DFT results

Formula, Case, Theory, Remark, Result
amorphous Si₃N₄ with 4.3 NH₂ and 4.3 NH per 100 Å² of surface, "reaction [C5HF6O2]* + Ru(EtCp)2 → EtCp* + [C5HF6O2]Ru(EtCp) (Ru(EtCp)2 = bis(ethylcyclopentadienyl)ruthenium) at a full inhibitor layer of hexafluoroacetylacetone (enol) (bound by Hhfac + NH2* → C5HO2F6* + NH3; 1.7 per nm²), less one molecule per cell,, 1.16 nm² cell, gas at 10 Pa", transition-state theory on HSE06-D3(BJ)//r2SCAN+rVV10, "not checked against measurements; from a constrained structure, not a true saddle; its edge-sharing tetrahedra may be unusually reactive; one patch of a glass that a learned potential made; the final products' energy is unknown; the slab has a lower form; with estimated vibrations", "log10 of the site-normalised net rate (s⁻¹) at 150 °C, parallel reactions not considered -60.7; log10 of the site-normalised net rate (s⁻¹) at 250 °C, parallel reactions not considered -49.3; log10 of the site-normalised net rate (s⁻¹) at 350 °C, parallel reactions not considered -41.6"
amorphous SiO2 with 4.1 Si-CH3 per nm², "reaction Mo(CO)6 → Mo(CO)5* + CO, 1.45 nm² cell, gas at 10 Pa", transition-state theory on HSE06-D3(BJ)//r2SCAN+rVV10, r2SCAN+rVV10 missed its lab check on sticking probabilities; may include the release of crowding strain; one patch of a glass that a learned potential made; the slab may have a lower form, "log10 of the site-normalised net rate (s⁻¹) at 150 °C, parallel reactions not considered -8.0; log10 of the site-normalised net rate (s⁻¹) at 250 °C, parallel reactions not considered -6.3; log10 of the site-normalised net rate (s⁻¹) at 350 °C, parallel reactions not considered -5.1; log10 of the site-normalised net rate (s⁻¹) at 450 °C, parallel reactions not considered -4.3"